BiCa3P (Pm-3m, #221); PBEsol; lowest optical phonon frequency at Γ (imaginary shown as negative) 19.53 1/cm
Cu2Sc (I4/mmm, #139), ε_biax = +1.6% in the (001) plane; PBE; lowest optical phonon frequency at Γ (imaginary shown as negative) 138.8 1/cm
Mg3Se2Te (P63mc, #186); PET-OMAD-S+D3(BJ) (machine-learned potential); lowest optical phonon frequency at Γ (imaginary shown as negative) 21.95 1/cm
BaClF (F-43m, #216), lattice parameters set to SrFCl values; PBE; lowest optical phonon frequency at Γ (imaginary shown as negative) 157.1 1/cm
In2S3 (Cc, #9); PBEsol; lowest optical phonon frequency at Γ (imaginary shown as negative) 46.94 1/cm; relative permittivity εr (electronic contribution, averaged over directions) 6.277; zero-frequency electronic refractive index (directional average) 2.505 [measured: In2S3 (β, I41/amd): electronic permittivity = 6.5 (300 K, n-type); In2S3 (γ, P-3m1): refractive index = 2.84 (300 K, Sb-doped)]
CdHg3Se4 (P-43m, #215), ε_biax = -0.5% in the (001) plane; LDA; lowest optical phonon frequency at Γ (imaginary shown as negative) 17.30 1/cm
B6Ba (Pm-3m, #221), ε_biax = +1.5% in the (111) plane; PET-OMat-S (machine-learned potential); lowest optical phonon frequency at Γ (imaginary shown as negative) 173.8 1/cm
GeSi (P3m1, #156), +3.6% biaxial (0001) strain at constant perpendicular cell length; PET-OMAD-S (machine-learned potential); lowest optical phonon frequency at Γ (imaginary shown as negative) 65.00 1/cm
1T-PtSe2 (P-3m1, #164); rev-vdW-DF2; lowest optical phonon frequency at Γ (imaginary shown as negative) 163.7 1/cm
InAsAl2P4 (P3m1); GFN1-xTB (tight binding); lowest optical phonon frequency at Γ (imaginary shown as negative) 56.16 1/cm
Ti2MoCN2 (P3m1); PET-MAD-S 1.6 (machine-learned potential); lowest optical phonon frequency at Γ (imaginary shown as negative) 112.7 1/cm
Al2GaInO6 (R3, #146), ε_biax = +1% in the (0001) plane; PBE; lowest optical phonon frequency at Γ (imaginary shown as negative) 151.2 1/cm; relative permittivity εr (electronic contribution, averaged over directions) 4.075; zero-frequency electronic refractive index (directional average) 2.019; refractive index difference ne − no -0.056